First-principles data

| Crystal | Symmetry | Functional | Remark | Minimum first-shell distance around F [Å] | First-shell F bond distance (max.) [Å] |
|---|---|---|---|---|---|
| NaCu3F7 | C2/c | DFT-PBE | doubtful | 1.894 | 1.977 |